r2SCAN+rVV10 gives restructured a-InGaZnO4 with OH groups after adsorption of 5.2 HCl molecules per nm² (1.16 nm² surface cell) (remark: a rebuilt layer, which a real surface needn't reach; one patch of a glass that a learned potential made) a d_H-O (avg.), added H bound to 1 O of 0.988 Å.